Computed values

r2SCAN meta-GGA predicts that the V2C/H-terminated diamond(111) interface has an interfacial energy γ of 2.45 J/m².
r²SCAN with HSE06 band edges gives the Mo/CdSe(10-10) interface (remark: this method failed a lab check: a barrier's change between two contacts on one III–V crystal; this method failed a lab check: a barrier's change between two nitrides or other such compounds on Si or Ge) an n-type Schottky barrier of -0.43 eV and a p-type Schottky barrier of 1.84 eV.